DFT results

Crystal & Space group & System & Theory & Remark & Result \\
\hline
bare anatase-phase TiO$_{2}$ (101) substrate & - & surface O atom (bonded to 2 Ti, and to Mo of the adsorbate; level with the adsorbate-free surface's top heavy atom) beside intact adsorbed MoO2Cl2, surface coverage 0.86 nm⁻² & r2SCAN ΔSCF on r2SCAN+rVV10 geometries & its lab check passed, but had no case like this; partly dissociated, with a bond stretched by over 18% & binding energy E$_{b}$ of the oxygen 1s level with respect to the vacuum level of the surface without adsorbates (calibrated to one measured line) 536.24 eV; O 1s CLS relative to the substrate component 0.65 eV; O 1s XPS shift due to initial-state effects, measured from the substrate's own peak 0.39 eV; final-state component of the O 1s CLS (referenced to the substrate line) 0.26 eV \\
surface-hydroxylated m-ZrO$_{2}$(-111) (4.5 OH_br/nm²) & - & surface Zr atom (bonded to 6 O, and to S of the adsorbate; 1.2 Å below the adsorbate-free surface's top heavy atom) beside reacted HexSH (split into C6H13S (on Zr) and H (on O)), surface coverage 0.75 nm⁻² & HSE06 ΔSCF on r2SCAN+rVV10 geometries & its lab check passed, but had no case like this; other products may be lower; less sure for a transition metal in a compound & Zr 3d5/2 CLS relative to the substrate component -0.06 eV \\
elementary step SiCl$_{2}$* → SiCl* + Cl* on Si-covered Ru(0001) with 15.7 preadsorbed Si atoms per nm² & - & slab area 1.02 × 10⁻¹⁴ cm² per cell & r2SCAN+rVV10//rev-vdW-DF2 & not checked against measurements; the layer is metastable & surface reaction energy ΔE, each adsorbate in its own cell -0.51 eV \\
clean Si(001)-2×1, strained by −3.0% in its plane & - & reaction SiHCl3(g) → SiHCl2* + Cl* (dissociative adsorption; the two halves go to the two atoms of one dimer) at whichever two nearby dimer atoms give the lowest path (bare Si and bare Si), 2.22 nm² cell & RPBE//r2SCAN+rVV10 & r2SCAN+rVV10 missed its lab check on barriers & activation energy from the adsorbed state 0.29 eV; TS energy vs. separated reactants 0.46 eV; backward reaction barrier 1.86 eV; overall energy barrier (largest rise from any state to a later one) 0.46 eV \\
glassy Si$_{2}$N$_{2}$O & - & one He atom, energetically preferred site in one glass model, centered 3.08 Å from the nearest atom of the unperturbed network, closest approach He–O at 3.08 Å, guest at rest & r2SCAN+rVV10 & a learned potential made the glass & net charge on the He atom by Bader partitioning -0.01 e; largest shift in position of a host atom 0.00 Å; strain energy E$_{strain}$ of the host glass 0.00 eV \\
a free-standing (-111) film of 6 cation layers cut from monoclinic (P21/c) ZrO2 & - & bare, doped with 1 Ti for Zr per 44 Å² cell, dopants in the outermost cation layer & PBEsol on r2SCAN+rVV10 geometries & not checked against measurements & energy of solution of rutile TiO$_{2}$ with formation of monoclinic ZrO$_{2}$ 0.169 eV per Ti; doping-induced change in the vacuum level difference (dopant-side surface minus opposite surface) 0.19 eV \\
zinc blende GeSi & F-43m, cubic & O interstitial & DD-RSH-CAM & - & O–Si nearest-neighbour bond length for charge 0 1.59 Å \\
gas-phase dissociation GeMe(vinyl) → GeMe + C2H3 & - & - & r2SCAN-D4//ωB97X-D3(BJ) & not checked against measurements & dissociation energy at 0 K 2.99 eV \\
cobalt silicide (CoSi$_{2}$) & Fm-3m, cubic & suspended (111)-oriented film, 0.82 nm in thickness,, 8-layer slab, Si-terminated on both sides, outermost Si–Si interlayer spacing 1.53 Å before relaxation, transport along [10-1] at 300 K & PBEsol on rescaled r2SCAN geometries & not checked against measurements & ballistic conductance per unit width 6.62 G₀/nm; conductance per unit cross-section in the ballistic limit 0.627 ×10¹⁵ S/m²; ballistic G/A as a fraction of the bulk value 0.780; conductivity normalised by its bulk value at the same constant τ 0.683 \\
CoBe12 & I4/mmm & r2SCAN structure & LAK & - & average Fermi velocity 6.02 ×10⁵ m/s \\
the gas-phase dissociative electron attachment e⁻ + In(SiMe3)Cl2 → In(SiMe3)Cl + Cl⁻ & - & - & r2SCAN-D4//ωB97X-D3(BJ) & not checked against measurements & thermochemical threshold E$_{th}$(0 K) 0.34 eV \\
In-Zn-O in the amorphous phase (In:Zn at. ratio 5:1) & - & O atom (bonded to 3 In and 1 Zn; 3.92 Å from the defect) at interstitial H (charge -1; as H on metal; nearest metals In at 1.9 Å, In at 1.9 Å, Zn at 2.8 Å, Zn at 2.9 Å and In at 3.1 Å) & DFT-r2SCAN & such values missed their lab check; a learned potential made the glass; usually not the lowest form at this charge; includes a lasting rearrangement of the glass; the sign means little, as η is near 1 & ¹⁷O quadrupole coupling C_Q (eQV_zz/h) 1.46 MHz; EFG tensor asymmetry 0.91 \\
single Zn_Si defect in the first atomic layer of Co/Si-terminated CoSi(100) & - & - & RPBE on rescaled rev-vdW-DF2 geometries & the same calculation in rev-vdW-DF2 missed its lab check on pure metals & E$_{segr}$ from a like site at 4.4 Å depth to this site (negative if exothermic) -0.32 eV \\
In2O3 (Ia-3) with Ta on 6.25% of the In sites (1.9×10²¹ cm⁻³) & - & periodic array of neutral dopants, site beside 6 O, at the undoped r2SCAN lattice, site symmetry 2, no spin-orbit coupling & TASK on r2SCAN geometries & not checked against measurements; another form is close in energy, and other methods may prefer it; its carriers just fill a band of the ordered array, and might be free in a random alloy & average energy above the valence band maximum of the Ta d level in the conduction band 5.41 eV; lowest energy of the tantalum d level in the conduction band, referenced to the top of the valence band 4.79 eV; upper limit of the conduction-band Ta d level above the valence band maximum (VBM) 6.20 eV; electron occupancy of the resonant Ta d level in the CB 0.0 %; proportion of the tantalum d level in the conduction band residing on tantalum 55 % \\
RuAl & Pm-3m & free-standing 2.95 nm thick (110) film, 14 atomic layers, with 7.9 N atoms/nm² adsorbed in an ordered layer on the top face, 300 K, current along [001] & DFT-r2SCAN & not checked against measurements; magnetic here, unlike the bulk, perhaps spuriously; functionals differ widely on its moments & width-normalized ballistic conductance at ΔE$_{F}$ = -0.2 eV 44.2 G₀/nm; width-normalized ballistic conductance at ΔE$_{F}$ = -0.1 eV 43.9 G₀/nm; width-normalized ballistic conductance at ΔE$_{F}$ = +0.1 eV 37.2 G₀/nm; width-normalized ballistic conductance at ΔE$_{F}$ = +0.2 eV 33.2 G₀/nm \\
the reaction CHCHCCH* → CHCHC* + CH* on Ni/Si-terminated NiSi(010) (axes b < a < c) & - & - & rev-vdW-DF2 & this method missed its lab check; a much lower path may exist & activation barrier relative to the adsorbed reactant 1.78 eV \\